compound & case & functional & zero-point energy [kJ/mol] & coordination number of Au \\
\hline
[Au(C$_3$H$_2$O$_4$)$_2$]⁻ anion in water & square planar, singlet, ligand bound by 4 carboxyl O; ligand, in any protonation state: malonate & B3LYP-D4/C-PCM with no outer waters & 289.3 & 4 \\